Simulation summary

formula  case  theory  remark  result
a-HfO$_2$ surface covered with fluorine at 6.7 atoms/nm²  reaction SiMe3(NMe2) → SiMe3* + NMe2* (SiMe3(NMe2) = (dimethylamino)trimethylsilane), supercell area 1.19 nm², p$_{gas}$ = 10 Pa  transition-state theory on ωB97M-V//r2SCAN+rVV10  r2SCAN+rVV10 missed its lab check on sticking probabilities; a lower path may exist; one patch of a glass that a learned potential made; the product can fall back, so it assumes a further step that takes 1 s; the slab has a lower form; with estimated vibrations  log₁₀ of the net reaction rate per surface site (s⁻¹) at 150 °C, side reactions ignored -5.7; log₁₀ of the net reaction rate per surface site (s⁻¹) at 250 °C, side reactions ignored -4.5; log₁₀ of the net reaction rate per surface site (s⁻¹) at 350 °C, side reactions ignored -6.2; log₁₀ of the net reaction rate per surface site (s⁻¹) at 450 °C, side reactions ignored -7.5
amorphous SiO$_2$ with 4.1×10¹⁴ OH/cm²  reaction [C6H4N3]* + HfCp(NMe2)3 → NMe2* + [C6H4N3]Hf(C5H5)(NMe2)2 (HfCp(NMe2)3 = (cyclopentadienyl)tris(dimethylamido)hafnium) at a full inhibitor layer of benzotriazole (bound by benzotriazole + OH* → C6H4N3* + H2O; 2.1 per nm²), less one molecule per cell,, supercell area 1.45 nm², p$_{gas}$ = 10 Pa  transition-state theory on ωB97M-V//r2SCAN+rVV10  not checked against measurements; an unconfirmed saddle; one patch of a glass that a learned potential made; the reference layer relaxed to a lower form; the slab has a lower form; with estimated vibrations  log₁₀ of the net reaction rate per surface site (s⁻¹) at 150 °C, side reactions ignored -0.1; log₁₀ of the net reaction rate per surface site (s⁻¹) at 250 °C, side reactions ignored -1.1; log₁₀ of the net reaction rate per surface site (s⁻¹) at 350 °C, side reactions ignored -1.7
a-Si$_3$N$_4$ with 4.3 NH$_2$/nm² and 4.3 NH/nm²  reaction N-H* + Ru(EtCp)2 → N-Ru(EtCp)* + EtCpH (Ru(EtCp)2 = bis(ethylcyclopentadienyl)ruthenium) at a full inhibitor layer of butyltrihydroxysilane (bound by Si(nBu)(OH)3 + NH2* → SiC4H11O3* + NH3; 3.4 per nm²), less one molecule per cell,, supercell area 1.16 nm², p$_{gas}$ = 10 Pa  transition-state theory on ωB97M-V//r2SCAN+rVV10  not checked against measurements; an unconfirmed saddle; its edge-sharing tetrahedra may be unusually reactive; one patch of a glass that a learned potential made; the reference layer relaxed to a lower form; the separated products may be too high; the slab has a lower form; with estimated vibrations  log₁₀ of the net reaction rate per surface site (s⁻¹) at 150 °C, side reactions ignored -32.0; log₁₀ of the net reaction rate per surface site (s⁻¹) at 250 °C, side reactions ignored -25.0; log₁₀ of the net reaction rate per surface site (s⁻¹) at 350 °C, side reactions ignored -21.2
bare Mo(110)  reaction [O]* + Ru(tmm)(CO)3 → [O]Ru(tmm)(CO)2* + CO (Ru(tmm)(CO)3 = tricarbonyl(trimethylenemethane)ruthenium) at a full inhibitor layer of acetic acid (bound by AcOH → C2H3O* + O* + ½ H2; 3.9 per nm²), less one molecule per cell,, 1.54 nm² cell, gas at 10 Pa  transition-state theory on rev-vdW-DF2//r2SCAN+rVV10  not checked against measurements; from a constrained structure, not a true saddle; the product can fall back, so it assumes a further step that takes 1 s; the top may be a constrained point on the way into the layer; with estimated vibrations  log₁₀ of the net reaction rate per surface site (s⁻¹) at 150 °C, side reactions ignored -4.2; log₁₀ of the net reaction rate per surface site (s⁻¹) at 250 °C, side reactions ignored -6.0; log₁₀ of the net reaction rate per surface site (s⁻¹) at 350 °C, side reactions ignored -6.1
amorphous Al$_2$O$_3$ with 7.2×10¹⁴ OH/cm²  reaction O-H* + Ru(EtCp)2 → O-Ru(EtCp)* + EtCpH (Ru(EtCp)2 = bis(ethylcyclopentadienyl)ruthenium) at a full inhibitor layer of bis(dimethylamino)dimethylsilane (bound by SiMe2(NMe2)2 + H* → SiC4H12N* + C2H7N; 1.8 per nm²), less one molecule per cell,, supercell area 1.11 nm², p$_{gas}$ = 10 Pa  transition-state theory on r2SCAN+rVV10  not checked against measurements; an unconfirmed saddle; one patch of a glass that a learned potential made; the slab has a lower form; with estimated vibrations  log₁₀ of the net reaction rate per surface site (s⁻¹) at 150 °C, side reactions ignored -12.8; log₁₀ of the net reaction rate per surface site (s⁻¹) at 250 °C, side reactions ignored -10.4; log₁₀ of the net reaction rate per surface site (s⁻¹) at 350 °C, side reactions ignored -9.1
clean (110) facet of W  reaction C5H13O2Si* + H2O → C5H14O2Si + OH* at a full inhibitor layer of trimethoxy(propyl)silane (bound by Si(nPr)(OMe)3 → SiC5H13O2* + CH2O* + ½ H2; 2.0 per nm²), supercell area 1.48 nm², p$_{gas}$ = 10 Pa  transition-state theory on r2SCAN+rVV10  this method missed its lab check on layers' densities and losses; a higher saddle may lie on the way; the loss may only thin the layer; the reference surface relaxed to a lower form  log₁₀ of the net reaction rate per surface site (s⁻¹) at 150 °C, side reactions ignored -0.1; log₁₀ of the net reaction rate per surface site (s⁻¹) at 250 °C, side reactions ignored 1.7; log₁₀ of the net reaction rate per surface site (s⁻¹) at 350 °C, side reactions ignored 2.4; log₁₀ of the net reaction rate per surface site (s⁻¹) at 450 °C, side reactions ignored 2.3
clean (0001) facet of Ru  reaction HfCp(NMe2)3 → Hf(C5H5)(NMe2)2* + NMe2* (HfCp(NMe2)3 = (cyclopentadienyl)tris(dimethylamido)hafnium) at a full inhibitor layer of butylphosphonic acid (bound by BuPO3H2 → PC4H10O3* + ½ H2; 5.7 per nm²), supercell area 1.57 nm², p$_{gas}$ = 10 Pa  transition-state theory on rev-vdW-DF2//r2SCAN+rVV10  not checked against measurements; a surface atom is drawn up, over an unknown barrier; from a constrained structure, not a true saddle; the final products' energy is unknown; the reference layer relaxed to a lower form; the top may be a constrained point on the way into the layer; with estimated vibrations  log₁₀ of the net reaction rate per surface site (s⁻¹) at 150 °C, side reactions ignored -76.6; log₁₀ of the net reaction rate per surface site (s⁻¹) at 250 °C, side reactions ignored -63.3; log₁₀ of the net reaction rate per surface site (s⁻¹) at 350 °C, side reactions ignored -54.2